Computed values

- W7Nb2 (space group P-3m1): PBEsol+DMFT largest screened d-shell local moment in the paramagnetic phase 0.055 μ_B, max. instantaneous d moment 1.696 μ_B, mass enhancement factor 1.018
- Ti4GeC2P (space group P-6m2), ε_[11-20] = -1%, uniaxial: PBEsol+DMFT largest screened d-shell local moment in the paramagnetic phase 0.084 μ_B, max. instantaneous d moment 1.558 μ_B, mass enhancement factor 1.104
- Ni3N (space group P6322), +2% biaxial strain in the (10-10) plane: PBEsol+DMFT largest screened d-shell local moment in the paramagnetic phase 0.108 μ_B, max. instantaneous d moment 1.074 μ_B, mass enhancement factor 1.574
- CuGeS3 (space group P21/m): PBEsol+DMFT largest screened d-shell local moment in the paramagnetic phase 0.051 μ_B, max. instantaneous d moment 0.504 μ_B, mass enhancement factor 1.035